[r2SCAN+rVV10, against HSE06's band edges] Hg2ZnTe3 (space group Cc), H at an interstitial site: H⁺ interstitial formation energy at the top of the valence band (chemical potential from H2 gas) = 1.10 eV